Compound & Space group & Functional & Electron effective mass m* [m0] \\
\hline
tetragonal CrPO5 & P4/n, tetragonal & HISS & 2.47 \\